DFT results

La₂Sb (lanthanum antimonide) (space group I4/mmm) (ε_biax = +3.6% in the (001) plane, all other strains zero) was studied in SCAN, where its average DOS within approximately ±0.2 eV of the Fermi level equals 1.299 states/eV per atom.
intermetallic Gd₃Pt₂In₃ (space group P6̄2m) was studied in DFT (PBEsol), where its cell volume per atom equals 23.1 Å3/atom.
YO₂ (yttrium oxide) (space group I4₁/amd) was studied in MS-PBEl, where its formation energy equals -2.47 eV/atom.
TaNb3N4 (space group P21/m) (at 3 GPa) was studied in DFT (PBEsol), where its average DOS within approximately ±0.4 eV of the Fermi level equals 0.389 states/eV per atom.
AgFeSnSe₄ (silver iron tin selenide) (space group Imma) ((001) in-plane biaxial strain of +2%) was studied in TM, where its average DOS within approximately ±0.4 eV of the Fermi level equals 0.394 states/eV per atom, its spin polarization near the Fermi level equals -38.36 % and its maximum site-projected spin moment equals 1.021 Bohr magnetons.
C8H26Al2N4 (space group P-1) (at 3 GPa) was studied in rVV10, where its hole effective mass (harmonic mean over directions) equals 2.941 mₑ.
Within r2SCAN meta-GGA, FeHgO (iron mercury oxide) (space group C2/m) ((010)-layered antiferromagnetic order) is found to have a maximum site-projected spin moment of 3.424 Bohr magnetons.
Within HSE06+BSE, carbon bisulfide (CS₂) (space group Pbcn) is found to have an EB of the lowest-lying direct exciton of 2.850 eV.